First-principles data

HfWV2Si4 (Pm, No. 6) was studied in DFT (PBE), where its net magnetic moment equals 0.08 μB/atom.

Within DFT (PBEsol), Sr2MnFeO6 (P4/mmm, No. 123) (+1.6% biaxial strain in the (100) plane, other dimensions held) is found to have a net magnetic moment of 0.68 μB/atom.